DFT results

formula & space group & system & functional & remark & result \\
\hline
AlGaSrS$_{4}$ & P4/nbm & point defect Sn$_{\mathrm{Al}}$, 1 in 4 & M05-2X & - & computed HOMO-LUMO gap 3.002 eV; net spin magnetic moment per cell 1 μB; maximum site-projected spin moment 0.206 μB \\
CrMo$_{4}$W$_{4}$ & Fmmm & (010)-oriented surface, 9.3 Å film & r2SCAN meta-GGA & - & specific surface energy 3.42 J/m2 \\
AlLaCaS$_{4}$ & P2$_{1}$/m & - & HSE06 hybrid DFT & - & cell volume per atom 23.5 Å³ per atom \\
Bi$_{2}$Mn$_{2}$Ca & P2$_{1}$/m & - & SevenNet-l3i5 (machine-learned potential) & not the ground state & modulus of rigidity (Hill average) 15.05 GPa; Young's modulus (Voigt–Reuss–Hill average) 37.13 GPa; Hill-averaged Poisson ratio 0.233; polycrystalline P-wave velocity 2.416 km/s; transverse sound velocity v$_{t}$ of the polycrystalline aggregate 1.425 km/s; elastic Debye temperature θ$_{D}$ 159.8 K \\